## quartz (O2Si) (P3221, no. 154), nearest-neighbor V_Si–V_O pair, charge +1, spin 1/2, about C1 symmetry, nucleus: O with 1 O at 1.32 Å and 1 Si at 1.90 Å, part of the defect and with the most spin
HSE06 hybrid DFT results
remark: this charge is never the stable one
spin-up minus spin-down p occupation in the atom's PAW sphere: 0.421 electrons